Computed values

We ran DFT-HSE06 on V_N-C_B in h-boron nitride (at the measured lattice, charge -1, spin 1/2, about C1 symmetry, nucleus: B with 2 N at 1.44 to 1.54 Å and 1 C at 1.71 Å, 1.71 Å from the atom with the most spin) (remark: this charge is never the stable one) and found that its quadrupole coupling eQVzz/h of ¹¹B is 3.42 MHz, its field-gradient asymmetry η is 0.22, its net spin on the atom (in its Voronoi cell) is 0.041 electrons, its net s spin on the atom (in its PAW sphere) is -0.005 electrons and its net p spin on the atom (in its PAW sphere) is 0.005 electrons.